{"formula": "Ni₂AlO₄", "sg": "#141", "case": "Cr_Ni center, site fraction 1/8", "xc": "DFT-HSE06", "remark": "not the ground state", "total spin moment per cell [Bohr magnetons]": 1.889, "largest single-site spin moment (m_max) [Bohr magnetons]": 2.429}